Simulation summary

Compound  Case  Theory  Remark  Smallest-magnitude principal value of the ⁷³Ge hyperfine tensor [MHz]  Germanium-73 hyperfine tensor eigenvalue with the middle absolute value [MHz]  Germanium-73 hyperfine interaction along the principal axis of strongest coupling [MHz]
rutile GeO$_{2}$  Hg$_{\mathrm{Ge}}$, charge 0, spin 1, about D2h symmetry, nucleus: Ge with 6 O at 1.84 to 1.93 Å, 2.95 Å from the atom with the most spin, mean of 2 alike  HSE06  the isotropic part lacks core polarization  6.16  6.32  6.32